DFT results

compound  space group  case  method  remark  isotropic hyperfine interaction with the ²⁹Si nucleus [MHz]  silicon-29 dipolar hyperfine coupling constant (A∥ − A_iso)/2 [MHz]
diamond cubic Si  Fd3̄m  substitutional boron dopant next to the silicon self-interstitial, charge 0, spin 1/2, about Cs symmetry, nucleus: Si with 4 Si at 2.32 to 2.38 Å, 4.58 Å from the atom with the most spin  DD-PBE0 on HSE06 geometries  this charge is never the stable one; rough, as it's sensitive to the k-mesh; the isotropic part lacks core polarization  -2.67  -3.02
4H-SiC  P6₃mc  silicon monovacancy, 4H polytype, charge -1, spin 3/2, on the hexagonal site of Si, about C3v symmetry, nucleus: Si with 4 C at 1.83 to 1.91 Å, 1.83 Å from the atom with the most spin, mean of 9 alike  DFT-HSE06  the isotropic part lacks core polarization  8.93  -0.23
β-Si3N4  P63/m  interstitial N, charge 0, spin 1/2, about Cs symmetry, nucleus: Si with 4 N at 1.72 to 1.74 Å, 4.25 Å from the atom with the most spin, mean of 2 alike  r2SCAN on HSE06 geometries  the isotropic part lacks core polarization  -6.97  -0.77